NH₂/NH-terminated amorphous Si₃N₄ (4.3 NH₂/nm², 4.3 NH/nm²), reaction N-H* + SiMe(NMe2)3 → N-SiMe(NMe2)2* + HNMe2 (SiMe(NMe2)3 = tris(dimethylamino)(methyl)silane), 1.16 nm² cell, gas at 10 Pa by transition-state theory on rev-vdW-DF2//r2SCAN+rVV10 (remark: this method missed its lab check on sticking probabilities; its edge-sharing tetrahedra may be unusually reactive; one patch of a glass that a learned potential made; the slab has a lower form) → log10(r_net / s⁻¹) per site at 150 °C, competing reactions neglected -14.1, log10(r_net / s⁻¹) per site at 250 °C, competing reactions neglected -12.1, log10(r_net / s⁻¹) per site at 350 °C, competing reactions neglected -10.8, log10(r_net / s⁻¹) per site at 450 °C, competing reactions neglected -9.8
low-density a-InGaZnO₄ model with ρ = 5.53 g·cm⁻³, Zn atom (bonded to 4 O; 3.50 Å from the defect) at interstitial H (charge -1; as a hydroxyl; nearest metals Ga at 2.4 Å, Zn at 2.5 Å, Ga at 2.7 Å, In at 2.9 Å and Zn at 3.0 Å) by HSE06 on r2SCAN geometries (remark: such values missed their lab check; a learned potential made the glass; metals trap two of the electrons, and in HSE06 such forms are almost never as stable as charge +1; includes a lasting rearrangement of the glass) → ⁶⁷Zn NQCC (C_Q) 40.0 MHz
gallium(III) nitride (GaN), missing nitrogen atom (VN), charge 0, spin 1/2, about Cs symmetry, nucleus: Ga with 4 N at 1.94 to 1.95 Å, 3.2 Å from the atom with the most spin by DD-PBE0 on HSE06 geometries → CQ(⁶⁹Ga) 2.95 MHz, net unpaired spin inside the atomic Voronoi polyhedron 0.011 electrons
Cu(100) + 15.8 N/nm² (adsorbed on the bare surface), reaction NH3(g) → N(surface) + 3/2 H2(g), 1.01 nm² cell by r2SCAN+rVV10 (remark: this method missed its lab check; a rebuilt layer, which a real surface needn't reach) → mean reaction energy between zero coverage and this coverage 1.70 eV
an O vacancy with added N near the interface of amorphous Al2O3 on amorphous In3GaZn2O8, 2.6 Å into the amorphous In3GaZn2O8 from interface 1 by r2SCAN meta-GGA (remark: one site in one model; one charge is only metastable; the glass itself may hold the carrier; the same calculation in HSE06 missed its lab check) → Et − Ev (+1/0), a-In₃GaZn₂O₈ -0.01 eV
aqueous Sn(OH)₃-OSn(OH)₃ + HF₂⁻ reaction (Sn–O cleavage, SnO₂ cluster model), 1 further explicit water, etchant at 1 mol/L, a path on which the metal first binds the new group by ωB97M-V/SMD//B3LYP-D4 (remark: this method missed its lab check; the change with temperature is unreliable; the metal has fewer neighbors than in many solids, so may react far more easily than its film; the metal may hold too few waters; with so few waters the separated reactants lie too high, so the etchant seems too reactive; ωB97M-V's barriers on metals are below measured ones; forms with a further bridge, which can be much lower, were left out) → largest free energy barrier at 80 °C measured from the reactants or any preceding minimum 45.3 kJ/mol, lg(k/s⁻¹) per bond from Eyring theory at 80 °C and c(etchant) = 1 mol/L 6.2
Me-amd/NiAl(110) (Al/Ni-terminated), 1.64 nm² cell, Me-amd: N,N'-dimethylacetamidinate by r2SCAN+rVV10//rev-vdW-DF2 (remark: not checked against measurements; a forced packing, past saturation) → mean energy of formation per adspecies at a surface density of 4.3 nm⁻², relative to CH₄(g), NH₃(g) and H₂(g) 4.52 eV
Al-doped tetragonal (P42/nmc) HfO₂ with Al on 6.25% of cation sites and compensating vacancies on 1.56% of O sites, clamped to the polar phase's (001) plane at -1% biaxial strain, in its own lowest orientation, one quasi-random Hf30Al2O63 cell by DFT (PBEsol) (remark: not checked against measurements; the tetragonal cell is distorted, and is tetragonal only on average) → average ion-clamped dielectric constant ε∞ 5.02
single W adatom on chlorinated monoclinic HfO2(-111), with 2.3 terminal Cl and 6.9 bridging Cl per nm², including any reaction with the surface by rev-vdW-DF2 (remark: the same calculation in r2SCAN+rVV10 missed its lab check; may include a change of the surface itself; it reacts with the surface, and a lower structure may well be missing) → atomic binding energy to the surface, referenced to the atom in vacuum (positive if bound) 4.16 eV
the gas-phase dissociative electron attachment e⁻ + SH(OEt) → S(OEt) + H⁻ by PBE0-D3(BJ)//ωB97X-D3(BJ) (remark: not checked against measurements) → thermochemical threshold at 0 K 2.55 eV
RP-type layered perovskite Ca₃Hf₂O₇, (001) film at -2% biaxial strain, space group Cmc21, the ideal Ruddlesden-Popper cell's axes a ≤ b, single domain at 0 K and fixed strain by DFT (PBEsol) (remark: not checked against measurements) → average total (electronic + ionic) dielectric constant 23.6, static relative permittivity along the film normal 25.2, static dielectric constant along a 22.9, b-axis static dielectric constant 22.9, static permittivity εc 25.2
phosphorus at the coincidence-lattice interface between the (001) faces of Mo and TiN, substituting on the most compressed Mo site, one solute atom per 0.79 nm², matched at 8:9 surface cells, rotated by 45°, TiN strained by -0.7% and -0.7% by r2SCAN meta-GGA (remark: not checked against measurements; an idealized interface, with no sites tried inside the TiN) → solute binding energy relative to a substitutional site in bulk Mo, negative if bound -1.12 eV
electron-impact ion-pair formation from gas-phase TaCl₂Br giving TaClBr⁺ and Cl⁻ by r2SCAN-D4//ωB97X-D3(BJ) (remark: not checked against measurements; a ground state's spin is unsure) → thermochemical threshold at 0 K 8.84 eV
elementary step Co(cyclo[C(CHCH₃)CHCHCHCH])(ads) → Co(ads) + cyclo[C(CHCH₃)CHCHCHCH](ads) on the Co(0001) surface by harmonic transition-state theory on rev-vdW-DF2 (remark: this method missed its lab check on barriers) → log10(kf/s⁻¹) at 200 °C 10.2, log10(kf/s⁻¹) at 300 °C 10.6, log10(kf/s⁻¹) at 400 °C 10.9, lg(k_rev/s⁻¹) at 300 °C, site-normalised, unit coverages 9.8
zinc-blende GeSi, sulfur substitutional on germanium (SGe), ordered model, charge +1, 1 unpaired electron by r2SCAN meta-GGA (remark: rough, as its electronic state depends on the k-points; its structure depends on the supercell's size) → S self-force constant along the softest principal axis 3.1 eV/Å², S self-force constant in the principal direction of intermediate stiffness 7.8 eV/Å², on-site IFC of S (stiffest axis) 7.9 eV/Å²
As on the Si site at the Σ11 (113)[1-10] symmetric tilt grain boundary in fluorite CoSi₂, one solute atom per 0.94 nm² by DFT (PBEsol) (remark: not checked against measurements) → segregation energy at the most stable site, relative to a substitutional site in bulk CoSi₂ (negative = favorable segregation) -0.17 eV